Simulation summary

* GdDyBr6 [C2, no. 5]: r2SCAN+rVV10 formation enthalpy -2.11 eV/atom